Simulation summary

We ran r2SCAN meta-GGA on Nᵢ diffusion in Os in P6₃/mmc (rate-limiting transition state for 3D diffusion, N adjacent to 3 Os) and found that its shortest N-Os interatomic distance is 1.86 Å, its d(N–nearest ideal Os site) is 1.59 Å and its nitrogen hopping distance is 1.63 Å.